Simulation summary

| compound | space group | system | theory | result |
|---|---|---|---|---|
| cubic Cr2NiO4 | - | +1.5% biaxial strain in the (001) plane | rigid-ion Morse (force field) | E_strain 3.322 meV atom⁻¹; average in-plane stress (tensile positive) 3.328 GPa |
| monoclinic PdCo2HfSi4 | Pm | -2.25% biaxial strain in the (010) plane, other dimensions held | SevenNet-0 (machine-learned potential) | E_strain 15.05 meV atom⁻¹; average in-plane stress (tensile positive) -8.088 GPa |
| tetragonal ordered In0.5Al0.5P | P-4m2 | -0.5% uniaxial strain along [110] | GFN1-xTB (tight binding) | E_strain 0.105 meV atom⁻¹; stress along the uniaxial loading direction (positive for tension) -0.281 GPa |
| vacancy-ordered double perovskite PbCs2Cl6 | Fm-3m | +0.75% uniaxial strain along [111] | DFT (PBE) | E_strain 0.024 meV atom⁻¹; stress along the uniaxial loading direction (positive for tension) 0.090 GPa |
| stishovite (SiO2) | P42/mnm | +1.5% uniaxial strain along [100] | PET-OMat-S (machine-learned potential) | E_strain 1.821 meV atom⁻¹; stress along the uniaxial loading direction (positive for tension) 4.991 GPa |
| orthorhombic GaInPSb | Pmm2 | +2.4% biaxial strain in the (100) plane, other dimensions held | SevenNet-l3i5+D3(BJ) (machine-learned potential) | E_strain 11.30 meV atom⁻¹; average in-plane stress (tensile positive) 2.637 GPa |
| cubic CaF2 | - | -1% uniaxial strain along [001] | DFT (PBE) | E_strain 0.772 meV atom⁻¹; stress along the uniaxial loading direction (positive for tension) -1.385 GPa |
| HfZr4V2N7 | Cm | -1% biaxial strain in the (001) plane | PET-MAD-S 1.6 (machine-learned potential) | E_strain 3.213 meV atom⁻¹; average in-plane stress (tensile positive) -4.638 GPa |